Within DFT-PBEsol, TaCrN2 (space group P3m1) (spins alternating (0001) planes) is found to have a magnetic moment of 0.00 μB/atom.

Within PW91, a 2D form of nickelous oxide (strained +1% along both in-plane axes) is found to have a magnetic moment of 0.60 μB/atom.

LiMnC2O6 (space group R32, No. 155) was studied in DFT-PBE, where its magnetic moment equals 0.40 μB/atom.

Within DFT-HSE06, La2FeScO6 (space group P4/mmm, No. 123) is found to have a magnetic moment of 0.30 μB/atom.

NiPd (space group P-6m2, No. 187) (lattice parameters set to NiCu values) was studied in DFT-PBEsol, where its magnetic moment equals 0.47 μB/atom.

Within DFT-r2SCAN, wüstite (iron monoxide) (NaCl-type starting structure) is found to have a magnetic moment of 2.00 μB/atom.

L12 PtNi3 was studied in DFT (LDA), where its magnetic moment equals 0.51 μB/atom. As measured, it has a saturation moment per atom of 0.415 μB (Cu3Au type, 0 K, ordered state).

Hf3Ti2CrN6 (space group Pm, No. 6) was studied in DFT-PBEsol, where its magnetic moment equals 0.15 μB/atom.

Within DFT-r2SCAN, MnFeP2O8 (space group Pmc2_1, No. 26) is found to have a magnetic moment of 0.00 μB/atom.

Gd2CdO4 (space group I4/mmm, No. 139) (at 4 GPa) was studied in DFT-PBEsol, where its magnetic moment equals 2.00 μB/atom.

Mn6AuGaC2 (space group P4/mmm, No. 123) ((100) in-plane biaxial strain of +1%, no out-of-plane cell relaxation) was studied in optB88-vdW, where its magnetic moment equals 1.44 μB/atom.

Mn2GaAl2Ge (space group P4mm, No. 99) ((001) in-plane biaxial strain of +1.6%, no out-of-plane cell relaxation) was studied in DFT-PBE, where its magnetic moment equals 0.64 μB/atom.

A sheet of TiVS4 was studied in DFT-PBE, where its magnetic moment equals 0.16 μB/atom.

GdYSb2 (space group R-3m, No. 166) was studied in DFT-PBEsol, where its magnetic moment equals 1.74 μB/atom.

Within DFT (LDA), FePtNi2 (space group Pmmm) (-2.4% biaxial strain in the (001) plane) is found to have a magnetic moment of 1.00 μB/atom.

Within DFT-PBEsol, AlBiFe2O6 (space group R3, No. 146) (at 3 GPa) is found to have a magnetic moment of 0.00 μB/atom.

Within PBE+U, GdSeO3Cl (space group Pnma) is found to have a magnetic moment of 1.17 μB/atom.

CoNi2GeAl2 (space group P4mm, No. 99) was studied in DFT-PBE, where its magnetic moment equals 0.10 μB/atom.

Within DFT-PBEsol, CoPtPd2Ni4 (space group P4mm, No. 99) is found to have a magnetic moment of 0.68 μB/atom.

Within PBEsol+U, ilmenite-type manganese metastannate (at 12 GPa) is found to have a magnetic moment of 0.00 μB/atom.

Within DFT-PBE, VCoSi (space group Pnma) is found to have a magnetic moment of 0.00 μB/atom.

Within vdW-DF, CuFeP (space group P-62m, No. 189) (at 6 GPa) is found to have a magnetic moment of 0.60 μB/atom.

Within DFT-PBE, terbium(III) nitride (space group Fm-3m, No. 225) (+1.6% [111] uniaxial strain) is found to have a magnetic moment of 3.03 μB/atom. As measured, unstrained TbN (Fm-3m) has a saturation moment per atom of 3.15 μB (0 K).

Within DFT-PBE, vanadium(IV) oxide (space group I4/m, No. 87) is found to have a magnetic moment of 0.33 μB/atom.